initially bare tetragonal SrTiO3(001), TiO2-ended, after replacing 14.9 O per nm² by S, 1.21 nm² cell by r2SCAN+rVV10 (remark: a rebuilt layer, which a real surface needn't reach; from a provisional projection) => mean ICOHP of S–Sr pairs for added S bonded to 2 Sr and 1 Ti -1.04 eV, mean S-Sr bond order ICOBI for added S bonded to 2 Sr and 1 Ti 0.17, mean S-Ti ICOHP for added S bonded to 2 Sr and 1 Ti -4.99 eV, avg. S–Ti ICOBI, added S coordinated by 2 Sr and 1 Ti atoms 1.24